{"formula": "ScFe2In", "sg": "Fm-3m", "xc": "DFT-PBEsol", "lowest ω_opt(Γ) (< 0 if imaginary) [cm-1]": 90.33}
{"formula": "dizirconium silicide (Zr2Si)", "sg": "I4/mcm", "case": "+1.6% biaxial strain in the (001) plane", "xc": "DFT-HSE06", "lowest ω_opt(Γ) (< 0 if imaginary) [cm-1]": 147.5}
{"formula": "magnesium peroxide (MgO2)", "sg": "Pa-3", "case": "-1% biaxial strain in the (001) plane", "xc": "DFT-r2SCAN", "lowest ω_opt(Γ) (< 0 if imaginary) [cm-1]": 225.0, "lattice thermal conductivity at 300 K, averaged over x, y and z [W/(m·K)]": 41.06, "average lattice thermal conductivity of the isotopically pure crystal at 300 K [W/(m·K)]": 43.62}
{"formula": "CdPtSn2O6", "sg": "Cmmm", "case": "-1.5% uniaxial strain along [001]", "xc": "TM", "cell volume per atom [Å^3/atom]": 13}